LAK on r2SCAN geometries gives a Ga atom (neighbours O at 1.83, 1.86 and 1.96 Å; H at 2.20 Å; nearest metal Ga at 3.01 Å; 1.87 Å from the defect) with the most spin in its sphere at an O vacancy holding two H (charge +1; as H2; the missing O was bonded to 3 Ga; nearest metals Ga at 1.9 Å, Ga at 2.4 Å, Ga at 2.8 Å, Ga at 3.0 Å and Ga at 3.2 Å) in a-In–Ga–Zn–O with cation ratio In:Ga:Zn = 1:4:1 (remark: a learned potential made the glass; this form is never the stable one in HSE06) a net s spin on the atom (in its PAW sphere) of 0.181 electrons, a net p spin on the atom (in its PAW sphere) of 0.134 electrons and a net d spin on the atom (in its PAW sphere) of -0.002 electrons.
DFT-r2SCAN gives a Zn atom (neighbours O at 1.90, 1.94, 2.00 and 2.03 Å; nearest metal Ga at 2.87 Å; 4.66 Å from the defect) at an O vacancy (charge +1; the missing O was bonded to 3 Ga; nearest metals Ga at 1.7 Å, Ga at 1.8 Å, Ga at 1.9 Å, Zn at 3.5 Å and Zn at 3.5 Å) in a-In–Ga–Zn–O with cation ratio In:Ga:Zn = 1:3:2 (remark: a learned potential made the glass; this form is never the stable one in HSE06) a net s spin on the atom (in its PAW sphere) of 0.004 electrons, a net p spin on the atom (in its PAW sphere) of 0.003 electrons and a net d spin on the atom (in its PAW sphere) of 0.002 electrons.
HSE06 on r2SCAN geometries gives an In atom (neighbours O at 2.02, 2.08, 2.08, 2.11 and 2.31 Å; nearest metal Ga at 3.05 Å; 4.03 Å from the defect) at an O vacancy (charge +1; the missing O was bonded to 2 In, 1 Ga and 1 Zn; nearest metals Ga at 1.6 Å, In at 2.2 Å, In at 2.3 Å, Zn at 2.6 Å and Ga at 3.2 Å) in a-In–Ga–Zn–O with cation ratio In:Ga:Zn = 3:1:1 (remark: a learned potential made the glass; the structure isn't a minimum in HSE06; it may ionize in a larger cell; this form is never the stable one in HSE06) a net s spin on the atom (in its PAW sphere) of 0.003 electrons, a net p spin on the atom (in its PAW sphere) of 0.000 electrons and a net d spin on the atom (in its PAW sphere) of 0.000 electrons.
DFT-r2SCAN predicts that an O atom (neighbours Ga at 1.77 Å (which has 3 O), Ga at 1.88 Å (5 O), Zn at 2.00 Å (4 O); 3.02 Å from the defect) at an O vacancy (charge +1; the missing O was bonded to 2 Ga and 1 Zn; nearest metals Ga at 1.8 Å, Ga at 1.8 Å, Zn at 2.4 Å, Ga at 3.9 Å and In at 3.9 Å) in amorphous InGaZnO4 (remark: a learned potential made the glass; this form is never the stable one in HSE06) has a net s spin on the atom (in its PAW sphere) of 0.003 electrons and a net p spin on the atom (in its PAW sphere) of 0.064 electrons.
DFT-r2SCAN predicts that an In atom (neighbours O at 2.01, 2.07, 2.09 and 2.10 Å; nearest metal Ga at 3.23 Å; 4.42 Å from the defect) at an O vacancy (charge +1; the missing O was bonded to 3 In and 1 Ga; nearest metals Ga at 1.7 Å, In at 1.9 Å, In at 2.4 Å, In at 3.2 Å and Ga at 3.4 Å) in amorphous In-Ga oxide (In:Ga = 3:1) (remark: a learned potential made the glass; it may ionize in a larger cell; this form is never the stable one in HSE06) has a net s spin on the atom (in its PAW sphere) of 0.006 electrons, a net p spin on the atom (in its PAW sphere) of 0.004 electrons and a net d spin on the atom (in its PAW sphere) of 0.001 electrons.
LAK on r2SCAN geometries gives an O atom (neighbours Zn at 1.95 Å (which has 4 O), Zn at 1.98 Å (4 O), Zn at 2.02 Å (4 O), Zn at 2.03 Å (4 O); 2.31 Å from the defect) at interstitial H (charge 0; as H on metal; nearest metals Zn at 1.7 Å, Zn at 1.7 Å, Zn at 2.4 Å, Zn at 2.7 Å and Zn at 2.8 Å) in indium zinc oxide (amorphous, 1 In per 5 Zn) (remark: a learned potential made the glass; this form is never the stable one in HSE06) a net s spin on the atom (in its PAW sphere) of 0.006 electrons and a net p spin on the atom (in its PAW sphere) of 0.149 electrons.
DFT-r2SCAN gives a Zn atom (neighbours O at 1.89, 1.97 and 2.01 Å; nearest metal Zn at 2.58 Å; 2.1 Å from the defect) at an O vacancy (charge +1; the missing O was bonded to 4 Zn; nearest metals Zn at 1.6 Å, Zn at 2.1 Å, Zn at 2.7 Å, Zn at 2.7 Å and Ga at 3.2 Å) in gallium zinc oxide (amorphous, 1 Ga per 5 Zn) (remark: a learned potential made the glass; this form is never the stable one in HSE06) a net s spin on the atom (in its PAW sphere) of 0.053 electrons, a net p spin on the atom (in its PAW sphere) of 0.061 electrons and a net d spin on the atom (in its PAW sphere) of 0.006 electrons.
LAK on r2SCAN geometries predicts that a Zn atom (neighbours O at 1.87, 1.91 and 2.01 Å; nearest metal Ga at 3.11 Å; 2.41 Å from the defect) at an O vacancy (charge +1; the missing O was bonded to 1 In, 2 Ga and 1 Zn; nearest metals Ga at 1.8 Å, In at 2.4 Å, Ga at 2.4 Å, Zn at 2.4 Å and Ga at 3.5 Å) in a-In–Ga–Zn–O with cation ratio In:Ga:Zn = 1:2:1 (remark: a learned potential made the glass; this form is never the stable one in HSE06) has a net s spin on the atom (in its PAW sphere) of 0.001 electrons, a net p spin on the atom (in its PAW sphere) of 0.005 electrons and a net d spin on the atom (in its PAW sphere) of 0.007 electrons.
LAK on r2SCAN geometries predicts that an H atom (neighbours Zn at 1.89 Å (which has 5 O), Zn at 2.18 Å (4 O); nearest O at 2.19 and 2.48 Å) with the most spin in its sphere at interstitial H (charge 0; as H on metal; nearest metals Zn at 1.9 Å, Zn at 2.2 Å, Zn at 2.7 Å, Zn at 2.7 Å and Zn at 2.9 Å) in indium zinc oxide (amorphous, 1 In per 3 Zn) (remark: a learned potential made the glass; this form is never the stable one in HSE06) has a net s spin on the atom (in its PAW sphere) of 0.280 electrons.
HSE06 on r2SCAN geometries predicts that an H atom (no metal; nearest O at 2.31 and 2.46 Å) with the most spin in its sphere at an O vacancy holding two H (charge +1; as unbonded H and H on metal; the missing O was bonded to 3 Ga; nearest metals Ga at 1.7 Å, Ga at 2.1 Å, Ga at 2.5 Å, Ga at 3.0 Å and Ga at 3.4 Å) in gallium zinc oxide (amorphous, 5 Ga per 1 Zn) (remark: a learned potential made the glass; this form is never the stable one in HSE06) has a net s spin on the atom (in its PAW sphere) of 0.342 electrons.
LAK on r2SCAN geometries predicts that a Ga atom (neighbours O at 1.84, 1.86, 1.87 and 1.89 Å; nearest metal Ga at 3.08 Å; 4.4 Å from the defect) at an O vacancy (charge +1; the missing O was bonded to 1 In and 2 Ga; nearest metals Ga at 1.6 Å, Ga at 1.7 Å, In at 2.6 Å, Ga at 3.3 Å and In at 3.7 Å) in indium gallium oxide (amorphous, 1 In per 5 Ga) (remark: a learned potential made the glass; this form is never the stable one in HSE06) has a net s spin on the atom (in its PAW sphere) of 0.004 electrons, a net p spin on the atom (in its PAW sphere) of 0.005 electrons and a net d spin on the atom (in its PAW sphere) of 0.001 electrons.
DFT-r2SCAN predicts that a Zn atom (neighbours O at 1.84, 1.90 and 1.98 Å; nearest metal Ga at 2.68 Å; 2.21 Å from the defect) at an O vacancy (charge +1; the missing O was bonded to 2 Ga and 2 Zn; nearest metals Ga at 1.8 Å, Zn at 2.2 Å, Zn at 2.4 Å, Ga at 3.0 Å and Zn at 3.1 Å) in a-In–Ga–Zn–O with cation ratio In:Ga:Zn = 1:3:6 (remark: a learned potential made the glass; it may ionize in a larger cell; this form is never the stable one in HSE06) has a net s spin on the atom (in its PAW sphere) of 0.004 electrons, a net p spin on the atom (in its PAW sphere) of 0.015 electrons and a net d spin on the atom (in its PAW sphere) of 0.014 electrons.
HSE06 on r2SCAN geometries predicts that an O atom (neighbours Zn at 2.00 Å (which has 4 O), In at 2.08 Å (4 O), In at 2.17 Å (5 O), In at 2.31 Å (6 O); 2.79 Å from the defect) at an O vacancy (charge +1; the missing O was bonded to 3 In; nearest metals In at 1.9 Å, In at 2.1 Å, In at 2.2 Å, Zn at 3.5 Å and Zn at 3.6 Å) in amorphous In-Zn oxide (In:Zn = 2:1) (remark: a learned potential made the glass; the structure isn't a minimum in HSE06; it may ionize in a larger cell; this form is never the stable one in HSE06) has a net s spin on the atom (in its PAW sphere) of 0.006 electrons and a net p spin on the atom (in its PAW sphere) of 0.044 electrons.
LAK on r2SCAN geometries gives an O atom (neighbours In at 2.11 Å (which has 5 O), In at 2.21 Å (5 O), In at 2.21 Å (6 O), In at 2.34 Å (7 O); 2.97 Å from the defect) at an O vacancy holding two H (charge +1; as H2; the missing O was bonded to 1 In and 2 Ga; nearest metals Ga at 1.8 Å, In at 2.1 Å, Ga at 3.0 Å, Ga at 3.0 Å and Ga at 3.2 Å) in amorphous In-Ga oxide (In:Ga = 1:1) (remark: a learned potential made the glass; it may ionize in a larger cell; this form is never the stable one in HSE06) a net s spin on the atom (in its PAW sphere) of 0.009 electrons and a net p spin on the atom (in its PAW sphere) of 0.070 electrons.
LAK on r2SCAN geometries gives an In atom (neighbours O at 2.09, 2.20, 2.21, 2.21, 2.25 and 2.27 Å; nearest metal Zn at 3.03 Å; 3.64 Å from the defect) at an O vacancy (charge +1; the missing O was bonded to 2 In and 2 Zn; nearest metals Zn at 2.0 Å, In at 2.0 Å, In at 2.4 Å, Zn at 2.8 Å and In at 3.4 Å) in amorphous In-Ga-Zn oxide (In:Ga:Zn = 2:1:3) (remark: a learned potential made the glass; it may ionize in a larger cell; this form is never the stable one in HSE06) a net s spin on the atom (in its PAW sphere) of 0.003 electrons, a net p spin on the atom (in its PAW sphere) of -0.001 electrons and a net d spin on the atom (in its PAW sphere) of 0.000 electrons.
DFT-r2SCAN predicts that a Ga atom (neighbours O at 1.82, 1.85, 1.88 and 1.88 Å; nearest metal Ga at 2.87 Å; 4.81 Å from the defect) at interstitial H (charge 0; as a hydroxyl; nearest metals Ga at 2.1 Å, Ga at 2.4 Å, Ga at 2.6 Å, Ga at 2.9 Å and Ga at 3.4 Å) in amorphous Ga2O3 (remark: a learned potential made the glass; this form is never the stable one in HSE06) has a net s spin on the atom (in its PAW sphere) of 0.002 electrons, a net p spin on the atom (in its PAW sphere) of 0.003 electrons and a net d spin on the atom (in its PAW sphere) of 0.002 electrons.